hydroxylated α-Al2O3(0001) (15.3 bridging OH/nm²), C atom (in a molecule with no bond to the surface; bonded to 3 C and Hf; one of 2 alike) of intact adsorbed Hf(MeCp)2Me(OMe), θ = 0.73 nm⁻² / r²SCAN on r²SCAN+rVV10 geometries / ground-state Bader charge of C -0.02 e / final-state partial charge on C from Bader analysis, including the charge of the core hole -1.27 e / Bader electrons gained by the adsorbate upon core-hole creation (overestimates the charge transfer) 0.06 / range of initial-state C 1s core-level shifts among like atoms (max − min) 0.11 eV
ordered Hf0.5Zr0.5O2 in P-1, Hf-site Ce, ordered compound, μi set to the pure elements / r²SCAN with HSE06 band edges (remark: not checked against measurements) / defect formation energy E^f for a mid-gap Fermi level 1.12 eV / energetically most favorable charge state, Fermi level halfway between VBM and CBM 0.00 e
bare Cu(111), O atom (bonded to C and Si, and to Cu of the surface; one of 2 alike) of intact adsorbed SiMe(OMe)3, coverage 1.14 per nm² / RPBE ΔSCF on r²SCAN+rVV10 geometries (remark: its lab check passed, but had no case like this; the hole is probably overscreened in this small cell) / O 1s BE (vs. EF, one-point calibration to experiment) 532.89 eV
amorphous InGaZnO_x (In/Ga/Zn molar ratio 1/4/1), In atom (with a share of the trapped electrons; neighbours O at 2.14, 2.23, 2.42 and 2.47 Å; nearest metal Zn at 2.71 Å; 4.24 Å from the defect) at interstitial H (charge -1; as a hydroxyl; nearest metals Ga at 2.4 Å, Zn at 2.5 Å, Ga at 2.8 Å, In at 2.8 Å and Zn at 3.0 Å) / r2SCAN (remark: not checked against measurements; a learned potential made the glass; metals trap two of the electrons, and in HSE06 such forms are almost never as stable as charge +1; without the cell's charged background, about 0.2 eV higher per unit of positive charge; with the core hole its sign may differ) / initial-state In 1s core-level shift (CLS) from the mean In binding energy in the defect-free film 0.01 eV / initial-state In 1s core-level shift (CLS) from the same atom's binding energy in the pristine structure -0.28 eV
cubic Y2O3, Y-site Al, charge +2, spin 1, on the Y site with 6 O at a mean 2.28 Å, about C2 symmetry, nucleus: O with 3 Y at 2.24 to 2.34 Å, with the most spin, mean of 2 alike / r²SCAN on HSE06 geometries / ¹⁷O quadrupole coupling constant -12.7 MHz / integrated spin magnetization in the atom's Voronoi volume 0.716 electrons
a-Si:H supercell of composition H12Si108 (hydrogen atomic fraction 10%), reaction Si-H + H2S → Si-SH + H2 of one molecule with one Si-H bond, single Si–H bond (1.49 Å) chosen for a low TS energy, attacked Si with 1 H and 3 Si neighbours, leaving H with 1 Si neighbours / PBE0-D3(BJ) on r²SCAN+rVV10 geometries (remark: the same calculation in r2SCAN+rVV10 missed its lab check on reaction energies; a learned potential made the glass; some cells of the glass have a lower form) / reaction energy (relative to the gas-phase molecule and pristine glass, by-product in the gas phase, negative if exothermic) -0.47 eV
adsorbed C2H5 on Ru(0001) bearing 0.6 preadsorbed 4-isopropyltoluene (p-cymene) molecules per nm², 1.59 nm² cell, cymene: p-cymene / rev-vdW-DF2 / shortest interfacial C–Ru bond, adsorbate C to surface Ru 2.17 angstrom / shortest interfacial H–Ru bond, adsorbate H to surface Ru 1.94 angstrom / max. C-H bond length (adsorbate) 1.16 angstrom / internal C-C bond length of the adsorbate 1.54 angstrom
hydroxylated bixbyite In2O3(111) with 3.4×10¹⁴ cm⁻² bridging OH groups, reaction O-H* + O-Sn(NMe2)3* → (O)2Sn(NMe2)2* + HNMe2 (later ligand exchange; following O-H* + Sn(NMe2)4 → O-Sn(NMe2)3* + HNMe2; the grafted Sn is bonded to one O of the surface), periodic surface cell, 1.78 nm² / RPBE//r²SCAN+rVV10 (remark: r2SCAN+rVV10 missed its lab check on barriers; a higher saddle may lie on the way; the saddle covers only a later part of the step; the saddle covers only part of the step) / reverse barrier from the adsorbed products -0.04 eV
SiH3SiHSiH3 adsorbed on Ni/Si-terminated NiSi(111) precovered with 1.9 acac per nm², 1.54 nm² cell, acac: acetylacetonate / optB88-vdW//rev-vdW-DF2 (remark: the same calculation in rev-vdW-DF2 missed its lab check on clean surfaces) / ΔEf [SiH4(g)/H2(g) reference] -0.95 eV
an N vacancy near the interface of amorphous Al2O3 on amorphous Si3N4, 3.1 Å into the amorphous Si3N4 from interface 2, at a site bonded to 3 Si / r2SCAN (remark: one site in one model; one charge is only metastable; the glass itself may hold the carrier; the carrier is trapped on other atoms nearby; not converged with the cell's size; the same calculation in HSE06 missed its lab check) / +2/+1 trap level above the valence band edge of amorphous Si3N4 -0.56 eV
elementary step SiH2I2* → SiH2I* + I* on CoSi(100) (Co/Si termination, CO precoverage 3.4 nm⁻²), cell cross-section 1.17 nm^2 / rev-vdW-DF2 (remark: not checked against measurements; an adsorbed state may be short-lived) / reaction energy relative to isolated adsorbed species, without coadsorbate interactions -0.77 eV
amorphous oxide of Ga and Zn in the atomic ratio 1:1, Zn atom (bonded to 4 O; 3.93 Å from the defect) at an O vacancy (charge +2; the missing O was bonded to 1 Ga and 2 Zn; nearest metals Ga at 2.3 Å, Zn at 2.4 Å, Zn at 2.9 Å, Ga at 2.9 Å and Ga at 3.1 Å) / LAK on r²SCAN geometries (remark: such values missed their lab check; a learned potential made the glass) / zinc-67 quadrupolar coupling C_Q -31.0 MHz
w-AlN, Fe at an interstitial site, q = +3, spin S = 1/2 / r2SCAN / minimum principal value of the onsite force-constant tensor Φii of the iron atom 20.5 eV/Å² / on-site force constant of Fe along the intermediate principal axis 28.8 eV/Å² / on-site force constant of Fe along the stiffest direction 28.8 eV/Å²
gaseous Zn(dmae), name: (2-dimethylaminoethoxo)zinc / G0W0@ωB97X-D3(BJ)//ωB97X-D3(BJ) (remark: not checked against measurements) / electron binding energy of occupied level 1, numbered downward from the highest with degenerate levels taken together 7.0 eV / electron binding energy of occupied level 2, numbered downward from the highest with degenerate levels taken together 8.9 eV / electron binding energy of occupied level 3, numbered downward from the highest with degenerate levels taken together 9.2 eV / electron binding energy of occupied level 4, numbered downward from the highest with degenerate levels taken together 9.4 eV / electron binding energy of occupied level 5, numbered downward from the highest with degenerate levels taken together 10.4 eV / electron binding energy of occupied level 6, numbered downward from the highest with degenerate levels taken together 10.7 eV
wurtzite GaN in P6_3mc, defect pair of Ga-site Fe and Li at an interstitial site, charge +1, spin 5/2, about Cs symmetry, nucleus: Ga with 4 N at 1.94 to 1.95 Å, 3.19 Å from the atom with the most spin, mean of 2 alike, the higher in isotropic coupling's size of 2 such / PBEsol on HSE06 geometries / ⁶⁹Ga quadrupole coupling constant -2.96 MHz / integrated spin magnetization in the atom's Voronoi volume 0.015 electrons
ordered Ga0.25Al0.75P in P-43m, Al-site Pt, ordered alloy / HSE06 / nearest-neighbor Pt-P distance (charge state +2) 2.31 angstrom / magnitude of the Pt displacement from its lattice site for defect charge +2 0.05 angstrom / nearest-neighbor Pt-P distance (charge state +1) 2.32 angstrom / magnitude of the Pt displacement from its lattice site for defect charge +1 0.10 angstrom / nearest-neighbor Pt-P distance (charge state 0) 2.32 angstrom / magnitude of the Pt displacement from its lattice site for defect charge 0 0.18 angstrom
Ir(C2H4)2(2,4-pentanedionate) adsorbed on Ir(211) with a precoverage of 5.5 H per nm², 1.82 nm² cell, acac: acetylacetonate / rev-vdW-DF2 (remark: this method missed its lab check on clean surfaces; it may split as it lands) / coverage-induced change in adsorption energy from the clean surface (positive if weaker) 1.19 eV
orthorhombic (Pca2_1) Hf0.5Zr0.5O2(001) ferroelectric capacitor with Mo(110) electrodes at zero bias, N = 8 cation planes, ordered solid solution, bcc Mo coherently strained to the film, abrupt single-domain slab, P measured from cubic Fm-3m fluorite, one monolayer of Al in place of the top electrode's first plane / TASK on r²SCAN+rVV10 geometries (remark: not checked against measurements; an electrode reconstructed) / difference in electron barrier height averaged over both contacts (upward minus downward polarisation) -0.48 eV
the reaction Si3H8* → SiH3SiH2SiH2* + H* on Si-terminated CoSi2(111) precovered with 0.7 iPr-dad per nm², 1.49 nm² cell, iPr-dad: 1,4-diisopropyl-1,4-diazabutadiene / r²SCAN+rVV10//rev-vdW-DF2 (remark: not checked against measurements; an adsorbed state may be short-lived) / reaction energy relative to isolated adsorbed species, without coadsorbate interactions -1.34 eV
hydroxylated m-HfO2(-111) slab carrying 2.3 terminal OH and 2.3 bridging OH groups per square nanometre, reaction O-SiH3* + H2O → O-SiH2(OH)* + H2 (co-reactant's ligand exchange; following O-H* + SiH3(NiPr2) → O-SiH3* + HNiPr2; the grafted Si is bonded to two O of the surface), slab area 1.31 nm² per cell / HSE06-D3(BJ)//r²SCAN+rVV10 (remark: r2SCAN+rVV10 missed its lab check on barriers; a higher saddle may lie on the way; a state may be no true minimum; the barrier may be largely the molecule's release from another site) / reverse barrier from the adsorbed products 1.61 eV
formation of SiF(NH2)2(OOH) and SiH3(NHSiH3) from SiF(NH2)2(N(SiH3)2) and H2O2 in aqueous solution, in pure water, 1 M undissociated molecules, continuum solvation only / PBE0-D3(BJ)/SMD//B3LYP-D4 (remark: checked against only a few measurements) / free-energy change ΔG from reactants to products at 25 °C -13.3 kJ mol⁻¹
amorphous InGaZnO_x (In/Ga/Zn molar ratio 3/1/1), In atom (neighbours O at 2.06, 2.12, 2.12, 2.14 and 2.18 Å; nearest metal Zn at 3.02 Å), defect-free, melt-quenched sample 6 / r2SCAN (remark: not checked against measurements; a learned potential made the glass) / initial-state In 1s core-level shift (CLS) from the mean In binding energy in the defect-free film -0.05 eV
the reaction AlH(dmap)* → AlH* + dmap* on Al/Cu-terminated η2-CuAl(001) (axes b < c < a), dmap: 1-dimethylamino-2-propoxide / harmonic transition-state theory on optB88-vdW//rev-vdW-DF2 (remark: the same calculation in rev-vdW-DF2 missed its lab check on barriers) / log10 k_fwd (s⁻¹) at 200 °C 0.9 / log10 k_fwd (s⁻¹) at 300 °C 3.0 / log10 k_fwd (s⁻¹) at 400 °C 4.5 / log10 of the reverse rate constant in s⁻¹ at 300 °C, per site at unit coverages 5.5
niobium nitride (Nb4N3) in I4/mmm, Nb-site Mo, lowest-energy inequivalent site, rich limits bounded by the elemental phases or spontaneous vacancy formation, competing compounds not considered / optB86b-vdW on r²SCAN geometries (remark: not checked against measurements) / Mo impurity formation energy in the Nb-rich limit, referenced to bulk Mo 1.02 eV / Mo impurity formation energy in the N-rich limit, referenced to bulk Mo -0.99 eV
Ta2N in P-31m, He migration by the interstitial mechanism, in the fastest direction, within the (001) plane, under 1 bar of He, as if the solution stayed dilute and no compound formed / r²SCAN+rVV10 + harmonic transition-state theory on rescaled r²SCAN geometries and vibrations (remark: not checked against measurements; reaching this path from the most stable site may cost more) / log₁₀ of the permeability Φ (atoms m⁻¹ s⁻¹) at 100 °C -52.2 / log₁₀ of the permeability Φ (atoms m⁻¹ s⁻¹) at 400 °C -21.8 / log₁₀ of the permeability Φ (atoms m⁻¹ s⁻¹) at 800 °C -7.7
α-quartz SiO2(0001) with 9.7 geminal silanols per nm², after 9.7 exchanges per nm² of OH for F, one impact of a neutral 50 eV Ar atom, incident along the normal, on a line that passes 1.19 Å from F 1.3 Å above the top and 1.39 Å from Si at the top, slab at 0 K, depths below the host's highest atom, negative above it / r²SCAN molecular dynamics (remark: one trajectory, not a mean) / instantaneous depth of the bombarding particle 28.3 fs into the trajectory -0.54 angstrom / instantaneous depth of the bombarding particle 34.3 fs into the trajectory 0.02 angstrom / instantaneous depth of the bombarding particle 39 fs into the trajectory 0.32 angstrom / instantaneous depth of the bombarding particle 81.8 fs into the trajectory 0.31 angstrom / instantaneous depth of the bombarding particle 204.6 fs into the trajectory 0.63 angstrom / instantaneous depth of the bombarding particle 322.2 fs into the trajectory -1.48 angstrom
single Zn atom adsorbed at a close-packed step of V(110) / transition-state theory on r²SCAN+rVV10 with PBEsol's prefactor (remark: this method missed its lab check on barriers; the program warned about an electronic state) / intralayer hop rate per path on the terrace, 25 °C 1.2e+09 s⁻¹ / intralayer hop rate per path on the terrace, 100 °C 5e+09 s⁻¹ / intralayer hop rate per path on the terrace, 250 °C 2.5e+10 s⁻¹ / intralayer hop rate per path on the terrace, 400 °C 6.1e+10 s⁻¹
gaseous CH2FBr, name: bromofluoromethane / binary-encounter-Bethe (BEB) theory on G0W0 levels//ωB97X-D3(BJ) (remark: not checked against measurements) / Maxwellian electron-impact ionization rate coefficient at Te = 2 eV 1.6e-16 m³/s / Maxwellian electron-impact ionization rate coefficient at Te = 3 eV 1.4e-15 m³/s / Maxwellian electron-impact ionization rate coefficient at Te = 5 eV 9.6e-15 m³/s / Maxwellian electron-impact ionization rate coefficient at Te = 10 eV 5.1e-14 m³/s
thermal ALD of Ni2Si on Ni-terminated δ-Ni2Si(100) (axes b < a < c) from NiCp(NO), then SiH4, then H2, doses: 10 Pa for 2 s then 100 Pa for 10 s then 100 Pa for 10 s, with 5 s purges / a mean-field microkinetic model on optB88-vdW//rev-vdW-DF2 (worse than guessing on published processes) (remark: this model missed its lab check; the precursor already loosens a ligand as it lands; the model has no sink for the precursor's carbon, so any that stays limits growth; saturation is unsure, as dense layers rebuild the surface; self-limited growth, off the film's composition) / net Ni GPC at 200 °C 6.0 atoms/nm² / net Si GPC at 200 °C 12 atoms/nm²
self-trapped holes (a peroxide at charge +2) in amorphous Ga-Zn oxide (Ga:Zn = 1:5), mean of sites at the valence band edge / HISS (remark: a learned potential made the glass; not checked against measurements, and a related check on crystals missed) / transition level (0/+2) above Ev 1.14 eV
amorphous oxide of In and Ga in the atomic ratio 1:1, H atom (neighbours In at 1.76 Å (which has 5 O); nearest O at 2.65 and 2.67 Å) at interstitial H (charge -1; as H on metal; nearest metals In at 1.8 Å, Ga at 2.9 Å, Ga at 3.0 Å, Ga at 3.2 Å and Ga at 3.3 Å) / HSE06 on r²SCAN geometries (remark: such values missed their lab check, which had only other elements; a learned potential made the glass; usually not the lowest form at this charge) / nuclear quadrupole coupling constant C_Q of ²H 0.055 MHz / asymmetry parameter of the nuclear quadrupole interaction 0.10
0°-aligned MgCl2-on-SnS2 heterobilayer with AbC-BcA stacking order, registry given bottom first, anions in caps, strained to a shared lattice constant a / rev-vdW-DF2 (remark: not checked against measurements) / theoretical band gap 1.46 eV